First-principles data

monoclinic Cu2HgSiTe3Se (Cm), (010) surface / r2SCAN+rVV10 / surface formation energy: 0.6 J m⁻²
triclinic Be2Sn3Se3S3Cl4 (P-1), (101) surface / r2SCAN / surface formation energy: 0.1 J m⁻²
tetragonal Y3SiN4H (I4/mcm), (112) surface / r2SCAN / surface formation energy: 1.5 J m⁻²
KSrSiTe3 (Cmcm), (001) surface / r2SCAN (remark: may be polar) / surface formation energy: 0.6 J m⁻²
triclinic Hg5Cd12GeSe6S12 (P1), (101) surface / r2SCAN+rVV10 / surface formation energy: 0.4 J m⁻²
hexagonal HfRu3Be2Al6 (P6/mmm), (20-21) surface / r2SCAN / surface formation energy: 1.8 J m⁻²
calcium-ferrite-type CaGa2O4 (Pnma), (100) surface / r2SCAN / surface formation energy: 1.3 J m⁻²
monoclinic Ca2PaN3 (C2/c), (101) surface / r2SCAN / surface formation energy: 0.9 J m⁻²
monoclinic ZnAl2SiN4 (Cm), (021) surface / r2SCAN / surface formation energy: 2.6 J m⁻²
triclinic TlMg3Zn8Te12 (P1), (010) surface / r2SCAN / surface formation energy: 0.3 J m⁻²
Cd2P5 (F-43m), (110) surface / r2SCAN (remark: may be polar) / surface formation energy: 0.8 J m⁻²
hexagonal Sc3Zr2Bi3 (P6_3/mcm), (10-10) surface / r2SCAN+rVV10 / surface formation energy: 1.2 J m⁻²